Calculations on Hf3ZrPt12 (P4/mmm) with DFT-r2SCAN yield an electrons per atom (filled shells, Hf 5d) of 2.9, a band centre from the Fermi level (filled shells, Hf 5d) of -4.77 eV, an electrons per atom (filled shells, Zr 4d) of 2.9, a band centre from the Fermi level (filled shells, Zr 4d) of -4.65 eV, an electrons per atom (filled shells, Pt 5d) of 8.9 and a band centre from the Fermi level (filled shells, Pt 5d) of -4.47 eV.
With DFT-r2SCAN, we obtain for In2Pd3P (#63) an interband ε2 (0.5 eV) of 64, an interband ε2 (0.75 eV) of 34, an interband ε2 (1 eV) of 26, an interband ε2 (1.25 eV) of 23, an interband ε2 (1.5 eV) of 20 and an interband ε2 (2 eV) of 18.
With DFT-r2SCAN, we obtain for Zr2In5 (P4/mbm) a unscreened plasma energy of free electrons of 3.11 eV, a least unscreened plasma energy over polarisations of 1.96 eV, a lowest plasmon of 13.27 eV, a sunlight absorbed by an opaque piece of 42 %, a daylight through a 10 nm film of 22 % and a width of hyperbolic range of 0.00 eV.
Calculations on Zr2Ti3Ni2 (C2/m) with DFT-r2SCAN yield a colour CIELAB (L*) of 77, a colour CIELAB (a*) of 3, a colour CIELAB (b*) of -1 and a colour CIELAB (C*) of 3.
With DFT-HSE06, we obtain for MnPa6Cl15 (Fmm2) a calculated least direct gap of 0.77 eV.
Calculations on IrRhFe6 (#123) with DFT-r2SCAN yield a mean Bader basin volume (Fe) of 11.1 Å³, a mean Bader basin volume (Rh) of 16.5 Å³ and a mean Bader basin volume (Ir) of 18.4 Å³.
With r2SCAN+rVV10, we obtain for Ga5AuTe8 (#5) a formation energy of -0.3 eV per atom.
With DFT-r2SCAN, we obtain for PtScCa (#62) a volume of 23 Å³ per atom.
Calculations on RaSrY4O8 (Pmc21) with DFT-r2SCAN yield a mean Bader charge (Ra) of 1.54 e, a mean Bader charge (Sr) of 1.58 e, a mean Bader charge (Y) of 2.19 e and a mean Bader charge (O) of -1.49 e.
Calculations on ZnCd2CaO4 (#10) with DFT-r2SCAN yield an electron density of states mass of 0.25 m_e, an effective density of conduction states at 300 K of 3.1e+18 per cm³, a distance to the next conduction band of 4.28 eV, a hole mass of 1.1 m_e, a hole density of states mass of 4.9 m_e and an effective density of valence states at 300 K of 2.7e+20 per cm³.
With DFT-r2SCAN, we obtain for ZnZrMg2 (#47) a wavelength (dip in reflectance) of 410 nm and a reflectance (dip in reflectance) of 41 %.
Calculations on C6H4AgN3O3 (#14) with r2SCAN+rVV10 shifted to the HSE06 gap yield a refractive index at long wavelengths of 1.80, an electronic permittivity of 3.25, a refractive index at 589 nm of 1.85, a birefringence at long wavelengths of 0.221, a birefringence at 589 nm of 0.250 and a Abbe number of 23.